Computed values

[rev-vdW-DF2//r2SCAN+rVV10] bare C54-TiSi2(001), reaction MoCl5 → MoCl4* + Cl* at a full inhibitor layer of bis(dimethylamino)dimethylsilane (bound by SiMe2(NMe2)2 → SiC4H12N* + C2H6N*; 1.3 per nm²), less one molecule per cell,, 1.57 nm² cell (remark: not checked against measurements; its electronic state is in doubt; the slab has a lower form): transition-state energy relative to the separated reactants = -7.20 eV, ΔE‡ (from the adsorbed state) = 0.11 eV, inhibitor-induced shift in transition-state energy (inhibited minus uninhibited surface, each at its best site) = -0.40 eV, ΔE_r for forming the adsorbed products from the non-interacting reactants = -7.48 eV
[rev-vdW-DF2//r2SCAN+rVV10] bare Cu(100), bis(ethylcyclopentadienyl)ruthenium adsorbed, 1.01 nm² cell (remark: this method missed its lab check on desorption; crowded by its periodic images): molecular adsorption energy (negative if bound) = -0.87 eV